compound	symmetry	case	method	remark	result
5-layer stack of WSe2 in AbA CaC AcA BaB AbA stacking	-	bottom-up stacking notation, uppercase anions	optB86b-vdW	not checked against measurements	vdW gap d_vdW between layers 1 and 2 from the bottom (atomic plane to atomic plane) 3.199 angstrom; vdW gap d_vdW between layers 2 and 3 from the bottom (atomic plane to atomic plane) 3.188 angstrom; vdW gap d_vdW between layers 3 and 4 from the bottom (atomic plane to atomic plane) 3.199 angstrom; vdW gap d_vdW between layers 4 and 5 from the bottom (atomic plane to atomic plane) 3.188 angstrom
am-InGaZnO4	-	O atom (bonded to 2 In, 1 Ga and 1 Zn; 3.41 Å from the defect) at interstitial H (charge -1; as H on metal; nearest metals Zn at 1.7 Å, In at 1.9 Å, Zn at 2.7 Å, In at 2.9 Å and Ga at 3.3 Å)	HSE06 on r2SCAN geometries	such values missed their lab check; a learned potential made the glass; usually not the lowest form at this charge; includes a lasting rearrangement of the glass	¹⁷O quadrupolar coupling constant C_Q 1.59 MHz
the gas-phase ligand exchange TaI5 + SiH2Cl2 → TaHI4 + SiHCl2I	-	-	PBE0-D3(BJ)//ωB97X-D3(BJ)	not checked against measurements	enthalpic barrier at 298 K from infinitely separated reactants along the singlet reaction path 48.9 kJ mol⁻¹
amorphous In-Ga-O with In:Ga = 2:1	-	12 O atoms (those within 4 Å of the defect) at interstitial H (charge -1; as H on metal; nearest metals In at 1.8 Å, In at 2.2 Å, In at 2.5 Å, In at 3.0 Å and In at 3.2 Å)	DFT-r2SCAN	not checked against measurements; a learned potential made the glass; usually not the lowest form at this charge; includes a lasting rearrangement of the glass; without the cell's charged background, about 0.2 eV higher per unit of positive charge	average initial-state O 1s core-level binding energy shift relative to the same atoms in the defect-free structure 0.06 eV
dissociative (e,2e) ionization of gas-phase Rh(CO)4 to CO⁺ and neutral Rh(CO)3	-	-	r2SCAN-D4//ωB97X-D3(BJ)	not checked against measurements	thermochemical threshold at 0 K 15.03 eV
pristine Co(0001)	-	ordered monolayer of the phosphonic acid C8H19O3P (R-PO(OH)2 → RPO3H* + ½ H2, R = octyl), molecules packed at 3.17 per nm², 1 to a cell	BEEF-vdW on rev-vdW-DF2 geometries	not checked against measurements; uncertain by about 0.2 μB	change in spin moment of the ferromagnetic slab upon adsorption 0.1 μB per molecule
an isolated pair of neutral V and As atoms	-	lowest electronic state found, classical scattering by the repulsive part of the potential, by centre-of-mass energy	scalar-relativistic LDA	not checked against measurements	transport cross-section σ_tr at E = 100 eV 3.70 Å²; transport cross-section σ_tr at E = 300 eV 2.27 Å²; transport cross-section σ_tr at E = 1000 eV 1.15 Å²; transport cross-section σ_tr at E = 3000 eV 0.581 Å²
amorphous HfO2 with 6.7 OH per nm²	-	(cyclopentadienyl)trimethoxohafnium adsorbed, 1.19 nm² cell, gas at 10 Pa	transition-state theory on optB88-vdW//r2SCAN+rVV10	not checked against measurements; one patch of a glass that a learned potential made	log10 of the equilibrium fractional coverage of the molecular (non-dissociated) precursor state at 250 °C, ignoring its reactions 0.0
gaseous SiCl(OH)2⁺	-	singlet, cation of: chlorodihydroxosilicon	ωB97X-D3(BJ)	-	Hirshfeld atomic charge of Si 0.82 e; Hirshfeld atomic charge of Cl 0.12 e; Hirshfeld group charge of each hydroxido ligand 0.04 e
amorphous HfO2 between TiN(001) electrodes with 5.2 more O per nm²	-	N atom (bonded to 1 N at 1.38 Å and 3 Ti at 2.10 to 2.25 Å; bonded to the added N; in the electrode's outer plane) at interstitial N (1.2 Å outside the electrode's outer plane) in a stack	r2SCAN ΔSCF	atoms' shifts narrowly missed their lab check; one small model of the interface; the stack has a lower, rebuilt form; includes a wider rearrangement of the stack	XPS binding-energy shift of N 1s from the same atom's defect-free value 1.36 eV
L12 ScRh3	-	-	RPBE	not checked against measurements	ρλ at constant λ 7.61 ×10⁻¹⁶ Ω m²
α-quartz silicon dioxide	P3221, #154	Si-site Ba (Ba_Si)	DFT-r2SCAN	this charge state isn't settled	nearest-neighbour distance d_NN of Ba (neighbour: O), charge -2 2.36 angstrom; barium displacement from the lattice site in the -2 charge state 0.94 angstrom
a-SiO2 with OH:Si = 1:6 (Si36O75H6 cell)	-	reaction Si-O + H2O → Si-OH + H-O of one molecule with one Si-O bond, lowest-lying among such bonds considered	PBE0-D3(BJ) on r2SCAN+rVV10 geometries	barely checked against measurements; the glass is a bond-switching model; probably about 0.2 eV too low, to judge by coupled cluster on molecules	energy of the transition state with respect to the separated reactants (free molecule and glass) 0.38 eV
adsorbate-free TiN(100)	-	reaction SiMe3(NMe2) → SiMe3* + NMe2* (dissociative adsorption), 1.16 nm² surface cell	RPBE//r2SCAN+rVV10	not checked against measurements; its electronic state is in doubt	reactant adsorption energy (negative if bound) 0.68 eV
pristine Ir(111)	-	C atom (in C5H5; bonded to H and 2 C, and to Ir of the surface; C-C 1.49 Å, C-surface Ir 2.11 Å) of the adsorbed product of the step RuCp2 → Ru(C5H5)* + C5H5*, 0.98 nm⁻² coverage	r2SCAN ΔSCF on r2SCAN+rVV10 geometries	not checked against measurements; the product may have lower forms	C 1s core-level shift relative to C bonded to H, 2 C and Ru in gas-phase RuCp2 (adsorbate-free surface's work function added) -0.61 eV; initial-state part of the C 1s shift (relative to C bonded to H, 2 C and Ru in gaseous RuCp2, after adding the adsorbate-free surface's work function) 1.78 eV; final-state (screening) part of the C 1s shift (relative to C bonded to H, 2 C and Ru in gaseous RuCp2, after adding the adsorbate-free surface's work function) -2.39 eV
amorphous InGaZnO_x (In/Ga/Zn molar ratio 3/1/1)	-	O atom (bonded to 4 In; 2.72 Å from the defect) at an O vacancy holding one H (charge +1; as H on metal; the missing O was bonded to 2 In, 1 Ga and 1 Zn; nearest metals Ga at 1.9 Å, In at 2.4 Å, In at 2.5 Å, Zn at 2.6 Å and In at 3.4 Å)	LAK on r2SCAN geometries	such values missed their lab check; a learned potential made the glass	¹⁷O quadrupolar coupling constant C_Q 5.36 MHz
the gas-phase dissociative ionization e⁻ + ZnMe(Me-amd) → Zn(Me-amd)⁺ + CH3 + 2 e⁻	-	Me-amd: N,N'-dimethylacetamidinato	r2SCAN-D4//ωB97X-D3(BJ)	not checked against measurements	thermochemical threshold at 0 K 9.58 eV
the product complex of the gas-phase abstraction TaI5 + CH3 → TaI4 + CH3I	-	doublet	ωB97X-D3(BJ)	-	entropy minus the summed entropies of the isolated reactants, all at 1 bar and 298 K -129.4 J/(mol K); net charge of the first reactant fragment from Hirshfeld population analysis -0.07 e; sum of atomic spin populations over the first reactant 0.99
neutral H atom interacting with a neutral Au atom in vacuum	-	lowest electronic state found, unrestricted calculation	scalar-relativistic r2SCAN	-	difference between the numbers of majority- and minority-spin electrons at 0.7 Å 0.00; difference between the numbers of majority- and minority-spin electrons at 0.8 Å 0.00; difference between the numbers of majority- and minority-spin electrons at 0.9 Å 0.00; difference between the numbers of majority- and minority-spin electrons at 1 Å 0.00; difference between the numbers of majority- and minority-spin electrons at 1.1 Å 0.00; difference between the numbers of majority- and minority-spin electrons at 1.2 Å 0.00
Si(100)-(2×1):F with F–Si–Si–F dimers	-	O atom (in C7H5CoO2; bonded to C) of reacted CoCp(CO)2 (inserted into a surface Si-Si bond), 0.85 nm⁻² coverage	r2SCAN+rVV10	other products may be lower	d(O–C) 1.15 angstrom; vertical distance above the highest heavy atom of the adsorbate-free surface 1.5 angstrom
2H-tungsten disulphide	-	sulfur–tungsten divacancy (V_S–V_W), 2H polytype, at the measured lattice, charge 0, atom: W with 5 S at 2.28 to 2.42 Å, 2.3 Å from the defect	HSE06 ΔSCF on r2SCAN geometries	such values missed their lab check, which had only other elements	W 4f core-level binding energy shift from the defect-free crystal 0.14 eV
loss of one H atom from adsorbed CH3CH2CH2 to the surface, forming CH3CHCH2* and H*, on Al-terminated CuAl2(001) (θ phase)	-	-	r2SCAN+rVV10//rev-vdW-DF2	the same calculation in rev-vdW-DF2 missed its lab check	E_a from the adsorbed reactant 1.15 eV
amorphous InGaZnO_x (In/Ga/Zn molar ratio 1/1/2)	-	Zn atom (bonded to 4 O at 1.88 to 2.07 Å), quenched structure 2, no defects	DFT-r2SCAN	such values missed their lab check; a learned potential made the glass	C_Q (e²qQ/h) of ⁶⁷Zn 23.1 MHz; asymmetry parameter of the nuclear quadrupole interaction 0.75
self-trapped holes (a peroxide at charge +2) in amorphous In-Ga oxide (In:Ga = 1:2)	-	on atoms within a few Å of an O site at the top of the valence band, originally bonded to Ga at 1.85 Å, Ga at 1.89 Å, Ga at 1.92 Å	DD-PBE0	a learned potential made the glass; not checked against measurements, and a related check on crystals missed; a single hole may be bound too weakly; one site in one model	E_c − ε(2+/+) 1.77 eV; E_c − ε(+/0) 2.64 eV; ε(2+/+) − E_v 2.23 eV; ε(+/0) − E_v 1.36 eV